Formula & Space group & System & Method & Remark & Result \\
\hline
hafnon (hafnium silicate) & - & Ti$_{\mathrm{Hf}}$–V$_{\mathrm{Si}}$ pair, charge -1, spin 1/2, about C2v symmetry, nucleus: Hf with 8 O at 2.12 to 2.18 Å, 2.14 Å from the atom with the most spin & PBEsol on HSE06 geometries & the isotropic part lacks core polarization & Hf-177 isotropic HFCC -9.00 MHz; ¹⁷⁷Hf dipolar HFC A$_{dip}$ (A∥ = A$_{iso}$ + 2A_dip) 0.48 MHz \\
α-alumina & R$\bar{3}$c, rhombohedral & C$_{\mathrm{Al}}$–C$_{\mathrm{Al}}$ pair, charge +3, spin 1/2, about C1 symmetry, nucleus: Al with 6 O at 1.83 to 2.00 Å, 1.89 Å from the atom with the most spin & HSE06 & the isotropic part lacks core polarization & principal ²⁷Al hyperfine coupling of smallest magnitude -21.7 MHz; aluminum-27 A-tensor principal value ranked second by magnitude -24.5 MHz; principal ²⁷Al hyperfine coupling of largest magnitude -25.1 MHz \\
free-standing ZrO$_{2}$ slab (parent phase: antipolar orthorhombic Pbca, orientation: (010), cation layers: 6) & - & 2 oxygen per 51 Å² of each face exchanged for 2 fluorine apiece, indices for lattice parameters 10.1, 5.3 and 5.1 Å & LDA on r2SCAN+rVV10 geometries & not checked against measurements; the bare film is only metastable & oxygen-to-fluorine substitution energy of the bare film per O replaced by 2 F (reactant HF, byproduct H$_{2}$O, negative if favorable) -2.889 eV \\
wurtzite Zn$_{0.67}$Mg$_{0.33}$O doped with Li on 8.33% of cation sites and charge-compensated by vacancies on 4.17% of the O sites & - & σ = 0, Zn$_{28}$Mg$_{16}$Li$_{4}$O$_{46}$ SQS (one configuration), homogeneous P reversal, wurtzite → h-BN-like → inverted wurtzite & PBEsol & the same calculation in r2SCAN+rVV10 missed its lab check; real films switch at far lower fields & theoretical intrinsic coercivity from the steepest slope of the polarization-reversal path, forward 10.9 MV/cm; E$_{c}$ (intrinsic, max. path slope, backward) 9.1 MV/cm \\
an O vacancy with 2 N in place of 2 O beside it near the interface of orthorhombic Hf0.5Zr0.5O2(100) on amorphous Al2O3 & - & 0.0 Å into the amorphous Al2O3 from interface 1 & HSE06 & one site in one model; involves a charge at which two N have bonded as N2 or its anion & net spin polarization N↑ − N↓ in charge state +4 0.00 Bohr magnetons \\
the reaction Ta(CH3O)4(NH)* → Ta(CH3O)3(NH)* + CH3O* on N-terminated ε-TaN(10-11) & - & - & r2SCAN+rVV10//rev-vdW-DF2 & this method puts whole depositions too far uphill & surface reaction energy ΔE, each adsorbate in its own cell -1.18 eV \\
β-Si$_{3}$N$_{4}$(0001) with NH$_{2}$ and NH coverages of 6.0 and 6.0 nm⁻² & - & band of the antisymmetric C-H stretch of CH3 bonded to C (2 modes per cell) at the reacting site after the step N-H* + Ru(EtCp)(dmpd) → N-Ru(EtCp)* + Hdmpd (dmpd = 2,4-dimethylpentadienyl), in-plane cell area of 1.5 nm² & r2SCAN+rVV10 & the product may have lower forms & mean length of the bonds involved in the stretch 1.094 Å; axial component of the bond's Cartesian interatomic force constant 29.7 eV/Å² \\
one In atom replacing Al in the vicinity of the bixbyite-type In$_{2}$O$_{3}$(001)/amorphous Al$_{2}$O$_{3}$ interface & - & 1.7 Å into the amorphous Al2O3 from interface 1, at a site bonded to 4 O, Fermi level at the VBM of bixbyite In2O3, against tetragonal In and fcc Al & HISS & one site in one model; not converged with the cell's size; a hybrid's energy for a metal is a doubtful reference; not checked against measurements & formation energy of the 0 charge state 3.71 eV \\
fluorine incorporated in place of oxygen in an amorphous Ga-Zn-O network (Ga-to-Zn ratio of 2 to 1) & - & O site originally coordinated by three Ga atoms at 1.85, 1.90 and 1.90 Å & r2SCAN & a learned potential made the glass; not checked against measurements; one site in one model & Fermi level, counted upwards from the conduction band minimum, at which the ion takes two electrons and parts into a neutral O vacancy and a distant ion (charge +1) 0.13 eV \\
α-cristobalite SiO$_{2}$(101) surface with 4.9 single silanol groups per nm² & - & Si atom (in C6H18ClGaSbSi2; bonded to 3 C and Sb; one of 2 alike) of the adsorbed product of the step O-GaCl2* + Sb(SiMe3)3 → O-GaCl(Sb(SiMe3)2)* + SiMe3Cl (earlier: GaCl3 monomer binds at O-H and loses Cl as HCl), adsorbed at a surface density of 0.61 × 10¹⁴ per cm² & r2SCAN ΔSCF on r2SCAN+rVV10 geometries & not checked against measurements; the product may have lower forms & initial-state part of the Si 2p3/2 shift (relative to Si bonded to 3 C and Sb in gaseous Sb(SiMe3)3) 0.63 eV \\
amorphous HfO$_{2}$ with 2 Cl substituted for each O at 2.5 per nm², from the bare surface & - & recoil ejection of HfCl from the surface, HfCl with its bridging ligands kicked collectively along the outward normal, 3 Hf–O + 3 Hf–Cl + 1 Cl–Hf bonds to the surface, Hf depth 3.63 Å below the top atom, cell area 1.19 nm², 0 K & r2SCAN & not checked against measurements; a learned potential made the glass & neutral HfCl removal energy at frozen geometry 19.34 eV \\
gaseous InCl2(NEt2) & - & name: dichloro(diethylamido)indium & G0W0@ωB97X-D3(BJ)//ωB97X-D3(BJ) & - & electron binding energy of occupied level 1, numbered downward from the highest with degenerate levels taken together 8.7 eV \\